DFT results

[r2SCAN on r2SCAN+rVV10 geometries] pristine rhodium (111) substrate, surface Rh atom (bonded to 9 Rh, and to S of the adsorbate; 0.1 Å above the adsorbate-free surface's top heavy atom) beside reacted H2S (split into S (on Rh) and 2 × H (on Rh)), coverage 1.01 per nm² (remark: other products may be lower): ground-state Bader charge of Rh = 0.02 e, Q_Bader of Rh (final state, incl. core-hole charge) = -0.10 e
[DFT-r2SCAN] rhodium interstitial in amorphous Al₂O₃, charge -1, mean over cells' lowest sites (remark: a learned potential made the glass): q_Bader(Rh) = -0.84 e, total magnetisation = 0 μB